TaHf₃Se₄Te₄ (Cm), 2D slab, 1L by MS1 → E_vac − EF 4.77 eV
(110) Ru₂Sc₃Mg surface (P4/mmm), film 9.1 angstroms in thickness by PBEsol → E_vac − EF 3.92 eV
(101) Al₅Pd₄Co surface (P4/mmm), film 5.8 angstroms in thickness by r2SCAN (remark: doubtful) → E_vac − EF 4.20 eV
NbInS2, (11-20) film, about 8 Å thick by PBEsol → E_vac − EF 4.08 eV